Simulation summary

## Al(CH3)2Cl adsorbed on Al-terminated θ-CuAl2(001) precovered with 2.2 Me-amd per nm², 1.83 nm² cell, Me-amd: N,N'-dimethylacetamidinate
rev-vdW-DF2 results
remark: the layer rearranges into a lower form than its reference
d_min(Al_ads-Al_surf): 2.75 angstrom
smallest bond length between Cl of the adsorbate and Al of the surface: 2.51 angstrom
d_max(Al-C) within the adsorbate: 2.00 angstrom
d_Al–Cl of the adsorbed species: 2.30 angstrom

## Al(MeCp)(CH3) adsorbed on Al-terminated D023-ZrAl3(110)
rev-vdW-DF2 results
remark: some starts fell apart, so it may be short-lived
d_min(Al_ads-Al_surf): 2.80 angstrom
smallest bond length between Al of the adsorbate and Zr of the surface: 2.88 angstrom
smallest bond length between C of the adsorbate and Al of the surface: 2.30 angstrom
d_max(Al-C) within the adsorbate: 2.52 angstrom
length of the longest C-C bond within the adsorbed species: 1.49 angstrom